Calculated properties

Within HSE06 hybrid DFT, an Al vacancy ($\mathrm{V_{Al}}$) in alpha-Al$_{2}$O$_{3}$ [R$\bar{3}$c, rhombohedral] (charge +1, spin 1, about C1 symmetry, nucleus: Al with 6 O at 1.82 to 1.98 Å, 1.93 Å from the atom with the most spin) (remark: the state is in doubt) is found to have an aluminum-27 nuclear quadrupole coupling eQV_zz/h of 3.19 MHz, a η$_{EFG}$ of 0.88, a Voronoi spin population of the atom of -0.006 electrons, a site-projected net spin of s character (PAW sphere) of -0.003 electrons, a p contribution to the site's PAW-sphere spin magnetisation of -0.004 electrons and an integrated d spin density inside the atomic PAW sphere of -0.001 electrons.

Within DD-PBE0 on HSE06 geometries, Cl incorporated on the N sublattice ($\mathrm{Cl_{N}}$) in AlN (charge -1, spin 1/2, about Cs symmetry, nucleus: Al with 3 N at 1.89 to 1.99 Å and 1 Cl at 2.31 Å, with the most spin) is found to have an aluminum-27 nuclear quadrupole coupling eQV_zz/h of 6.26 MHz and a Voronoi spin population of the atom of 0.234 electrons.